compound & space group & system & functional & result \\
\hline
rhombohedral Si5CGe4 & #160 & - & r²SCAN & near-Fermi-level density of states (DOS, window half-width ≈ 0.4 eV) 0.068 states/eV per atom \\
monoclinic Li3GaAl2O6 & #12 & neutral vacancy on the Li sublattice (VLi) (site 1 of 2), 36-atom supercell, referenced to the pure elements & GGA-PBEsol & formation energy E_f 4.94 eV \\